Within LAK + Landauer transport, the P impurity in the Σ = 7 (0001) twist grain boundary of hcp ruthenium (substituting for Ru, 0.75 solute atoms per nm²) (remark: the same calculation in r2SCAN missed its lab check on pure metals' clean boundaries; may not be converged) is found to have an impurity-induced excess boundary resistance (resistance × area) of 0.004 fΩ m², a specific resistance (resistance × area) of 0.637 fΩ m², an average probability of electron reflection of 51.9 % and an areal Landauer conductance of 0.8145 ×10¹⁵ S/m².
SiI2N(C(CH3)(NCH3))(CH3)* → Me-amd* + SiI2* on the Co/Si-terminated CoSi2(110) surface (Me-amd: N,N'-dimethylacetamidinate) was studied in rev-vdW-DF2 (remark: not checked against measurements; an adsorbate has partly split), where its ΔE_rxn (species adsorbed separately) equals -0.20 eV.
Within optB88-vdW//rev-vdW-DF2, the reaction Ni(tmeda)Cl2* + Al(CH3)2* → Ni(tmeda)Cl* + Al(CH3)2Cl* on Ni(111) (tmeda: tetramethylethylenediamine) (remark: this method puts whole depositions too far uphill; a bond is so stretched that an adsorbate may be little more than its pieces; a pose with a barely broken bond is lower) is found to have a ΔE_rxn (species adsorbed separately) of -0.88 eV.
an unsupported (101) nanosheet comprising 8 cationic layers of t-ZrO2 (P42/nmc) (indexed on a 3.6 × 3.6 × 5.2 Å cell, with 4 × (O replaced by 2 F) on each face per 45 Å² cell) was studied in one-shot HSE06 on r2SCAN+rVV10 orbitals and geometries (remark: not checked against measurements; it may have no barrier to the lower form; only metastable), where its formation energy relative to bulk monoclinic P21/c and gas-phase HF and H2O at 0 K equals -57.8 meV per cation and its change in ionization potential relative to the bare film (from the bulk VBM, averaged over both surfaces) equals 1.19 eV.
An O atom (bonded to 3 Ga at 1.88 to 1.92 Å) in Ga2O3 (amorphous) (defect-free, quenched sample 6) was studied in HSE06 on r2SCAN geometries (remark: such values missed their lab check; a learned potential made the glass), where its NQCC C_Q for ¹⁷O equals 6.50 MHz.
Within RPBE//r2SCAN+rVV10, the etch step PF3(g) → F (on 1 Si) + PF2 (on 1 Ge) (PF3 breaking its P-F bond) on bare Si0.5Ge0.5(100), with buckled dimers (p(2×2)) (1.22 nm² cell) (remark: not checked against measurements; one random arrangement of the alloy) is found to have an energy of adsorption before reaction (negative = favourable) of -0.19 eV and a relative energy of the product (separated reactants = 0) of -0.89 eV.
The reaction Si(OiPr)3* + iPrOH(g) → Si(OiPr)4* + H* (on O) at a top Si atom (originally bonded to 4 O) on amorphous SiO2 at a free-OH density of 1.4 nm⁻² (1.45 nm² cell) was studied in RPBE//r2SCAN+rVV10 (remark: not checked against measurements; a state may be metastable; another Si also takes a fifth neighbour, which the equation doesn't show; one patch of a glass that a learned potential made; the site is in a strained three-membered ring; the surface is metastable, as it has a lower form), where its ΔE_uptake of the ligand equals 0.30 eV.
Within ωB97M-V/SMD//B3LYP-D4, the aqueous reaction in which H2O2 combined with HF oxidizes the silicon–silicon bond of Si(SiH3)2F-SiH3 (a molecular model of silicon) (3 further explicit waters, etchant at 1 mol/L, its parts already together, multistep oxidation) (remark: this method missed its lab check) is found to have an electronic complexation energy (reactant complex minus separated reactants) of -33.8 kJ/mol, a ΔEel(separated reactants → TS1, Si–O formation + H transfer) of -2.6 kJ/mol, an electronic energy of the intermediate (IM, adduct) relative to the separated-reactant asymptote of -6.1 kJ/mol, an electronic energy of the second transition state relative to the separated reactants (Si-O forms, Si-Si breaks, O-O breaks and 3 H transfers) of 33.8 kJ/mol and an E_elec(PC) rel. to isolated reactants of -570.4 kJ/mol.
An ordered monolayer of the carboxylic acid C12H25NO2 (R-COOH → RCOO* + ½ H2, R = 11-aminoundecyl) on bare W(110) (3.54 molecules per nm², 1 per cell) was studied in optB88-vdW on rev-vdW-DF2 geometries (remark: not checked against measurements; a carboxylate has bent over, and binds through its carbon too), where its average reaction energy per adsorbate (uncoated surface and gas as reference, negative = favourable) equals -3.61 eV.
An O atom (bonded to 2 Ga and 2 Zn; 3.23 Å from the defect) at interstitial H (charge -1; as H on metal; nearest metals Zn at 1.6 Å, Zn at 2.2 Å, Zn at 2.4 Å, Zn at 2.8 Å and Ga at 2.8 Å) in amorphous Ga-Zn oxide (Ga:Zn = 1:1) was studied in r²SCAN (remark: such values missed their lab check; a learned potential made the glass; usually not the lowest form at this charge; includes a lasting rearrangement of the glass), where its NQCC C_Q for ¹⁷O equals -2.01 MHz and its electric field gradient asymmetry parameter equals 0.38.
Within LAK on r2SCAN geometries, an O atom (bonded to 1 In and 2 Ga; 3.50 Å from the defect) at interstitial H (charge +1; as a hydroxyl; nearest metals Ga at 2.4 Å, In at 2.6 Å, In at 2.7 Å, In at 2.9 Å and Ga at 3.1 Å) in amorphous indium-gallium oxide (1:2 In:Ga) (remark: such values missed their lab check; a learned potential made the glass) is found to have a NQCC C_Q for ¹⁷O of 3.71 MHz.
Within RPBE//r2SCAN+rVV10, the reaction Ga(OH)* + F* + H2O(g) → Ga(OH)2* + HF(g) at a top Ga atom (originally bonded to 5 F) on GaF3(01-12), fivefold site (2.01 nm² cell) (remark: not checked against measurements) is found to have a ΔE_uptake of the ligand of 0.06 eV.
Within r2SCAN+rVV10, a shorted capacitor of wurtzite ZnO (0001) between Mo-ended MoN(0001) electrodes (8 cation planes thick, NiAs-type MoN strained to fit the film, single domain, at the interface that the polarization points toward) (remark: not checked against measurements; an interface reacted; the film reconstructed here) is found to have a distance along the interface normal from the film's last cations to the 1st electrode layer of 2.23 Å, a buckling of the interfacial electrode plane of 0.04 Å, a Q_Bader/A of the electrode's nearer half of 3.80 e/nm², an avg. Bader charge, outermost film O of -1.20 e and a max. height of film O above the film's terminating cation layer of 0.70 Å.
Within PBEsol ΔSCF on r2SCAN+rVV10 geometries, a surface Hf atom (bonded to 4 O and 4 F; 2.4 Å below the adsorbate-free surface's top heavy atom; one of 3 alike) beside intact adsorbed Sn(NMe2)4 on fluorinated (-111) facet of m-HfO2 (θ_F = 18.3 nm⁻²) (coverage 0.76 per nm²) (remark: its lab check passed, but had no case like this; the surface is metastable, as it has a lower form; its calibration, in a metal, may not carry over; a bond of the surface opens; less sure for a transition metal in a compound) is found to have an EB(Hf 4f7/2) (adsorbate-free surface E_vac = 0, calibrated to one experimental line) of 24.06 eV.
Within LAK with a full core hole on r2SCAN geometries, an O atom (neighbours Ga at 1.87 Å (which has 4 O), Ga at 1.94 Å (5 O), Ga at 1.96 Å (5 O)) in amorphous indium-gallium oxide (1:5 In:Ga) (defect-free, quenched sample 7, 1 eV broadening, energy scale calibrated to ZnO's measured peak) (remark: not checked against measurements; a learned potential made the glass) is found to have an O K-edge XAS peak cross-section (1st of 3 peaks) of 1.12 Mb, an O K-edge XAS peak cross-section (peak 2 of 3) of 0.67 Mb and a σ_abs at the 3rd of 3 O K-edge peaks of 0.46 Mb.
Within r2SCAN with half a core hole, an O atom (neighbours Ga at 1.86 Å (which has 3 O), In at 2.06 Å (5 O), In at 2.11 Å (5 O); 2.39 Å from the defect) at an O vacancy (charge 0; the missing O was bonded to 2 In and 1 Ga; nearest metals Ga at 1.6 Å, In at 1.9 Å, In at 2.6 Å, Ga at 3.1 Å and In at 3.6 Å) in amorphous indium-gallium oxide (2:1 In:Ga) (1 eV broadening, energy scale calibrated to ZnO's measured peak) (remark: such values missed their lab check; a learned potential made the glass) is found to have an O K-edge XANES onset energy at σ = 0.25 Mb of 531.27 eV, a normalized first moment of the O K-edge XAS spectrum over 528–548 eV of 538.68 eV, an O K-edge NEXAFS peak position (1st of 3) of 532.6 eV, an energy of the 2nd of 3 maxima in the oxygen K-edge X-ray absorption spectrum of 538.2 eV and a hν at O K-edge XAS peak 3 of 3 of 546.8 eV.
The reaction AlMe2* → AlMe* + Me* (further dissociation; following AlMe3 → AlMe2* + Me*; the grafted Al is bonded to three N and one Si of the surface) on bare β-Si3N4(0001) (1.50 nm² cell) was studied in RPBE//r2SCAN+rVV10 (remark: not checked against measurements; a ligand had already left the adsorbed group, unlike in the equation; the starting fragment isn't quite the equation's), where its energy of reaction equals 0.39 eV and its reaction energy (to the product, at the best site found) equals -0.88 eV.
the Zr(CH3)2* → Zr(CH3)* + CH3* step on the Si-terminated ZrSi2(021) slab (bulk axes ordered c < a < b) was studied in r2SCAN+rVV10//rev-vdW-DF2 (remark: the same calculation in rev-vdW-DF2 missed its lab check; the barrier may be too low, as DFT didn't follow the whole path), where its forward barrier Ea,fwd, referenced to the adsorbed reactant equals 0.29 eV.
Within optB88-vdW//rev-vdW-DF2, the reaction H2O* → OH* + H* on Rh(211) precovered with 1.7 (MeCp) per nm² (1.78 nm² cell) (remark: the same calculation in rev-vdW-DF2 missed its lab check on clean surfaces' barriers; the layer has a lower arrangement that the search missed; counts from the reactant's rearranged layer; the clean surface's cell may differ in width) is found to have an ETS(covered) − ETS(clean), both relative to the gas phase of 0.04 eV.
the dissociation of adsorbed HfH(NH)Cl into adsorbed Hf(NH)Cl and H on the Hf/N-terminated HfN(100) surface was studied in harmonic transition-state theory on rev-vdW-DF2 (remark: this method missed its lab check on barriers), where its 200 °C forward rate constant, log10(k/s⁻¹) equals 4.0, its 300 °C forward rate constant, log10(k/s⁻¹) equals 5.7, its 400 °C forward rate constant, log10(k/s⁻¹) equals 6.8 and its log10 of the reverse rate constant in s⁻¹ at 300 °C, per site at unit coverages equals 9.2.
Within PBE0-D3(BJ)//ωB97X-D3(BJ), the metathesis reaction ScHCl2 + SiH4 → ScH2Cl + SiH3Cl in the gas phase (remark: not checked against measurements) is found to have a ΔHr(T = 298 K) of 142.3 kJ/mol.
Within r²SCAN, migration of the P_{Te}–V_{Te} pair in zinc blende cadmium telluride in F-43m (path: the lowest for long-range travel, charge +1) (remark: not checked against measurements) is found to have a lowest eigenvalue of the saddle-point elastic dipole tensor relative to the orientation-averaged ground state (positive for lattice expansion) of -10.6 eV, an intermediate principal value of the saddle-point elastic dipole tensor relative to the orientation-averaged ground state (positive = expansive) of -9.0 eV and a largest principal value of the saddle-point elastic dipole tensor relative to the orientationally averaged ground-state dipole tensor (positive for lattice expansion) of -1.2 eV.
A Zn atom (bonded to 5 O; 3.98 Å from the defect) at an O vacancy (charge +2; the missing O was bonded to 4 In; nearest metals In at 2.3 Å, In at 2.4 Å, In at 2.5 Å, In at 2.8 Å and Zn at 3.4 Å) in amorphous indium-zinc oxide (2:1 In:Zn) was studied in LAK on r2SCAN geometries (remark: such values missed their lab check; a learned potential made the glass), where its C_Q(⁶⁷Zn) equals 19.2 MHz.
Au on a lattice site neighboring Cr at an interstitial site in diamond cubic silicon in Fd-3m (net spin 2 μB at charge +1 and 3 μB at charge 0) was studied in r²SCAN (remark: may be a broken-symmetry spin state; this method missed its lab check), where its (+/0) donor level above the valence band equals 0.12 eV and its (+/0) donor level below the conduction band equals 0.65 eV.